With DFT (r2SCAN), we obtain for Nb₆SnSb (space group Amm2, no. 38) a nearest neighbours (Nb–Nb) of 2.75 Å, a nearest neighbours (Nb–Sb) of 2.89 Å and a nearest neighbours (Nb–Sn) of 2.89 Å.
Calculations on Cr₃Ir₇ (space group C2/m, no. 12) with DFT (r2SCAN) yield a largest spin moment within a sphere of 2.54 μB.
With DFT (r2SCAN), we obtain for La₂Co₂Ni (space group C2/m, no. 12) a nearest neighbours (Co–Co) of 2.33 Å, a nearest neighbours (Co–Ni) of 2.46 Å and a nearest neighbours (La–Ni) of 2.88 Å.
Calculations on Y₂IrPtGa₄ (space group Amm2, no. 38) with DFT (r2SCAN) yield a mean interband ε2 from 800 to 2500 nm of 23.
Calculations on Ga₂VO₄ (space group Imma, no. 74) with hybrid DFT (HSE06) yield a computed band gap of 0.64 eV.
With DFT (r2SCAN), we obtain for NbNi9Ga2 (space group P4/mmm) a states at the Fermi level per eV per atom of its element (Nb 4d) of 0.17, a states at the Fermi level per eV per atom of its element (Ni 3d) of 0.58, a states at the Fermi level per eV per atom of its element (Ga 4s) of 0.025 and a states at the Fermi level per eV per atom of its element (Ga 4p) of 0.089.
With DFT (r2SCAN), we obtain for SrAgGa₂ (space group R-3m, no. 166) a states at the Fermi level per eV per atom of its element (Sr 4d) of 0.47, a states at the Fermi level per eV per atom of its element (Ag 4d) of 0.074, a states at the Fermi level per eV per atom of its element (Ga 4s) of 0.045 and a states at the Fermi level per eV per atom of its element (Ga 4p) of 0.52.
With r²SCAN+U shifted to the HSE06 gap, we obtain for Cs₂KTiF₆ (space group Immm, no. 71) a refractive index at long wavelengths of 1.51, an electronic permittivity of 2.28, a refractive index at 589 nm of 1.52, a birefringence at long wavelengths of 0.005, a birefringence at 589 nm of 0.005 and a Abbe number of 78.